Formula & Space group & Method & Difference between the direct and fundamental band gaps (HSE06+SOC) [eV] & SOC-induced band gap narrowing (HSE06) [eV] \\
\hline
Ga$_{4}$Al$_{5}$Sb$_{9}$ & P3m1, No. 156 & HSE06 with spin-orbit coupling & 0.00 & 0.24 \\
CuHgBeAlTe$_{4}$ & I$\bar{4}$, No. 82 & HSE06 with spin-orbit coupling & 0.00 & 0.25 \\
Cu2MgTe2 & P-3m1 & HSE06 with spin-orbit coupling & 0.90 & 0.27 \\
KPb$_{2}$BiSe$_{2}$S$_{2}$ & R$\bar{3}$m, No. 166 & HSE06 with spin-orbit coupling & 0.00 & 0.55 \\
CuGe$_{2}$P$_{3}$ & Cc, No. 9 & HSE06 with spin-orbit coupling & 0.45 & 0.00 \\
Sr4Bi2O & P21/c & HSE06 with spin-orbit coupling & 0.00 & 0.44 \\
Cu3AuI4 & P-43m & HSE06 with spin-orbit coupling & 0.00 & 0.23 \\
Be$_{2}$GeSiP$_{4}$ & I$\bar{4}$2m, No. 121 & HSE06 with spin-orbit coupling & 0.62 & 0.02 \\
B$_{5}$C$_{6}$N$_{5}$ & Cm, No. 8 & HSE06 with spin-orbit coupling & 0.01 & 0.00 \\
KNa$_{2}$Sb & Fm$\bar{3}$m, No. 225 & HSE06 with spin-orbit coupling & 0.00 & 0.19 \\
PbSiC$_{2}$ & Pna2$_{1}$, No. 33 & HSE06 with spin-orbit coupling & 0.00 & -0.01 \\
ReSeS & F$\bar{4}$3m, No. 216 & HSE06 with spin-orbit coupling & 0.43 & 0.05 \\
CsTh$_{2}$P$_{3}$ & P$\bar{3}$m1, No. 164 & HSE06 with spin-orbit coupling & 0.00 & 0.03 \\
BaBi$_{2}$S$_{4}$ & R$\bar{3}$m, No. 166 & HSE06 with spin-orbit coupling & 0.00 & 0.63 \\
Ge$_{3}$Se$_{2}$S & P3m1, No. 156 & HSE06 with spin-orbit coupling & 0.13 & 0.07 \\
GeTe2 & I-42d & HSE06 with spin-orbit coupling & 0.68 & 0.22 \\